Compound, Space group, Case, Method, Remark, Result
trigonal Pt2Cu3Bi2Sb4, #164, -, r2SCAN+D4, -, net magnetic moment 0.00 μB/atom
rhombohedral Ni5Nb3O12, #146, -, r2SCAN, -, net magnetic moment 0.25 μB/atom
YScSn, I4/mmm, -, PBEsol, the magnetic order is undecided, largest atomic moment 0.10 μB; magnetisation 0.04 T; size of the spin polarisation at Fermi level 15 %; lead of parallel spins over the best other order 1 meV per magnetic atom
YHfPd6, R-3m, (0001) surface, the study of adsorption in HSE06 (starting from r2SCAN's structures), -, adsorption energy of O by HSE06 0.71 eV